Calculated properties

crystal & case & theory & remark & initial-state contribution to the Ga 1s binding energy shift from the average over Ga atoms in the defect-free film [eV] & ΔEB(Ga 1s, initial state) with respect to the same site in the defect-free cell [eV] \\
\hline
amorphous InGaZnO4 (cooled at 3 K/ps) & Ga atom (bonded to 5 O; to 4 O without the defect; 3.67 Å from the defect) at an O vacancy (charge 0; the missing O was bonded to 2 In and 1 Zn; nearest metals In at 1.8 Å, In at 1.9 Å, Zn at 2.0 Å, Ga at 3.0 Å and Zn at 3.4 Å) & r2SCAN meta-GGA & not checked against measurements; a learned potential made the glass; with the core hole its sign may differ & -0.28 & -0.12 \\
non-crystalline Ga₂O₃ & Ga atom (bonded to 4 O; 2.62 Å from the defect) at interstitial H (charge -1; as a hydroxyl; nearest metals Ga at 2.4 Å, Ga at 2.5 Å, Ga at 2.5 Å, Ga at 2.6 Å and Ga at 2.9 Å) & r2SCAN meta-GGA & not checked against measurements; a learned potential made the glass; metals trap two of the electrons, and in HSE06 such forms are almost never as stable as charge +1; without the cell's charged background, about 0.2 eV higher per unit of positive charge; with the core hole its sign may differ & -0.08 & -0.15 \\